Simulation summary

Within r²SCAN+rVV10, Ti2InN (P63/mmc) is found to have a volume of 14.2 Å³ per atom. Within r²SCAN, titanium rhodium platinum hydride (Ti3Rh9Pt6H2) (C222) is found to have a volume of 13.3 Å³ per atom. Within GGA-PBE, the (211) face of copper mercury telluride (CuHg3Te4) (I-42m) is found to have a surface energy of 0.18 J/m². ZrNF (Pnma) was studied in r²SCAN+D4, where its density equals 5.75 g/cm³ and its energy above competing phases equals 35 meV/atom. zinc indium gallium sulfide (ZnInGaS4) (I-4) was studied in HSE, where its computed least direct gap equals 3.09 eV. Within r²SCAN, intermetallic Ti2NiSn (P-4m2) is found to have a volume of 17.1 Å³ per atom. Within r²SCAN+rVV10, Ir4Hg2B3 (Amm2) is found to have a volume of 13.3 Å³ per atom. cesium sodium molybdenum oxide (Cs3NaMo2O8) (P-3m1) was studied in r²SCAN, where its magnetic moment equals 0.00 μB per atom.